Calculated properties

PBE predicts that alpha-Zr(10-10) (13.8 Å film) has a work function of 3.77 eV. Experiment gives Zr (hcp, P63/mmc) a work function of 4.1 eV (298.15 K).